ZnAg2SiO4 (I-4); DFT (r2SCAN); E_hull: 14 meV per atom; E_coh: 4.51 eV/atom; crystal density: 6.00 g/cm3
ordered Mg0.5Hg0.5Se (Pmn2_1); r2SCAN+rVV10 and r2SCAN (remark: signs depend on the cell's orientation); e15 component of the piezoelectric stress tensor: -0.27 C m⁻²; e24 component of the piezoelectric stress tensor: 0.31 C m⁻²; e31 component of the piezoelectric stress tensor: -0.33 C m⁻²; e32 component of the piezoelectric stress tensor: 0.30 C m⁻²; e33 component of the piezoelectric stress tensor: 0.13 C m⁻²
Pt2CdZn (P4/mmm); DFT (r2SCAN); average frequency weighted by the Pt partial VDOS: 100 cm^-1; average frequency weighted by the Cd partial VDOS: 127 cm^-1; average frequency weighted by the Zn partial VDOS: 174 cm^-1
Ga2Se2S (Cc), temperature: 600 K; DFT (r2SCAN); cubic force at classical thermal amplitudes (% of harmonic): 25; percentage contribution of four-phonon processes to the scattering of heat-carrying phonons: 18; percentage contribution of tunneling to thermal conductivity: 5
MoLuO4 (C2/c), temperature: 600 K; r2SCAN+U; lattice thermal conductivity: 3.2 W/m·K; k_L (no isotope scattering): 3.2 W/m·K; κ_ph with boundary scattering for 100 nm grains: 2.6 W/m·K; lattice contribution to the thermal diffusivity: 0.98 mm²/s; isochoric heat capacity per unit volume: 3.26 MJ/(m³ K); anharmonic linewidth/frequency (heat-capacity-weighted, %): 4.3
PtSe2O5 (C2/c); r2SCAN+rVV10; RMS atomic displacement (O, a axis, 298 K): 0.110 Å; b-axis RMS displacement of O at 298 K: 0.119 Å; square root of the c-axis mean-square displacement (MSD) of O at 298 K: 0.130 Å
GaGd3O6 (Cmc2_1), Ga 2p3/2 core electrons; hybrid DFT (HSE06); binding energy with respect to the top of the valence band: 1111.77 eV
chalcopyrite InLiSe2 (I-42d); r2SCAN+rVV10; mean atomic volume: 26 Å³ per atom
ZnCs3Cl5 (I4/mcm), conduction electrons; HSE06 + spin-orbit coupling; thermopower S with 1e+18 carriers/cm³ at 900 K: -526 μV K⁻¹; thermopower S with 1e+19 carriers/cm³ at 900 K: -330 μV K⁻¹; thermopower S with 1e+20 carriers/cm³ at 900 K: -149 μV K⁻¹
Nb2Ba4O9 (P-3m1), conduction electrons; r2SCAN + spin-orbit coupling; thermopower S with 1e+18 carriers/cm³ at 600 K: -735 μV K⁻¹; thermopower S with 1e+19 carriers/cm³ at 600 K: -537 μV K⁻¹; thermopower S with 1e+20 carriers/cm³ at 600 K: -339 μV K⁻¹; thermopower S with 1e+21 carriers/cm³ at 600 K: -147 μV K⁻¹
CsCOF3 (P2_1/c); DFT (r2SCAN); largest ω_LO among the polar modes: 1630 cm^-1
CoLi2GeS4 (Pc); DFT (r2SCAN); average on-site IFC (Li): 46 N/m; average on-site IFC (Co): 145 N/m; average on-site IFC (Ge): 258 N/m; average on-site IFC (S): 139 N/m
Bi2GeO5 (C2/c), conduction electrons; HSE06 + spin-orbit coupling; (PF/τ)_max (300 K): 7.0 ×10¹⁰ W/(m K² s); (PF/τ)_max (600 K): 11 ×10¹⁰ W/(m K² s); (PF/τ)_max (900 K): 12 ×10¹⁰ W/(m K² s)
CuK2Cs4Si2O8 (P4_2/mnm); DFT (r2SCAN); pressure coefficient of the highest-frequency mode: 7.9 cm-1/GPa; mode gamma of the highest-energy phonon: 0.34; min. Grüneisen γ (modes ≥ 50 cm-1): -0.7; volumetric elastic modulus: 41 GPa
FeNiAgF6 (P-31c); r2SCAN+U; maximum phonon frequency: 526 cm^-1; maximum ω_LO(Γ): 526 cm^-1; mean vibrational frequency: 260 cm^-1; first-moment Debye temperature: 499 K; widest phononic band gap: 30 cm^-1; phonon zero-point energy E_ZP: 48.3 meV per atom
MgSrAsF (P4/nmm), temperature: 300 K; DFT (r2SCAN); median free path ℓ of the phonons that carry heat: 15 nm; median speed of heat-carrying phonons: 2.2 km/s; median relaxation time of heat-carrying phonons: 7.0 ps
BaTe2O6 (Cmcm), holes; r2SCAN + spin-orbit coupling; (PF/τ)_max (300 K): 13 ×10¹⁰ W/(m K² s); (PF/τ)_max (600 K): 28 ×10¹⁰ W/(m K² s); (PF/τ)_max (900 K): 35 ×10¹⁰ W/(m K² s)
NiCu2K3F9 (P-3m1); r2SCAN+U (remark: has imaginary modes; without LO-TO splitting); highest Γ-point phonon frequency: 512 cm^-1
Bi2CoRuO8 (Cmmm); r2SCAN+U; RMS atomic displacement (Bi, a axis, 298 K): 0.072 Å; b-axis RMS displacement of Bi at 298 K: 0.063 Å; square root of the c-axis mean-square displacement (MSD) of Bi at 298 K: 0.052 Å; RMS atomic displacement (Co, a axis, 298 K): 0.062 Å; b-axis RMS displacement of Co at 298 K: 0.087 Å; square root of the c-axis mean-square displacement (MSD) of Co at 298 K: 0.065 Å
Ca3AsN (Pm-3m); DFT (r2SCAN) (remark: has imaginary modes); lowest phonon frequency ω_min (imaginary shown as negative): -54 cm^-1; maximum phonon frequency: 513 cm^-1; maximum ω_LO(Γ): 475 cm^-1
BiSeI (Pnma), temperature: 600 K; r2SCAN+rVV10; wavenumber below which vibrational modes carry 50% of the heat current: 29 cm^-1; wavenumber below which vibrational modes carry 90% of the heat current: 81 cm^-1
half-Heusler IrTiAs; DFT (r2SCAN); maximum phonon frequency: 315 cm^-1; maximum ω_LO(Γ): 290 cm^-1; mean vibrational frequency: 198 cm^-1; first-moment Debye temperature: 380 K; widest phononic band gap: 35 cm^-1; phonon zero-point energy E_ZP: 36.9 meV per atom
Ba2SiTe4 (P21/m), electrons; r2SCAN + spin-orbit coupling; thermopower S with 1e+18 carriers/cm³ at 300 K: -532 μV K⁻¹; thermopower S with 1e+19 carriers/cm³ at 300 K: -335 μV K⁻¹; thermopower S with 1e+20 carriers/cm³ at 300 K: -146 μV K⁻¹; thermopower S with 1e+21 carriers/cm³ at 300 K: -24 μV K⁻¹
Tl2SrCr2O8 (R-3m); DFT (r2SCAN) (remark: has imaginary modes; without LO-TO splitting); highest Γ-point phonon frequency: 940 cm^-1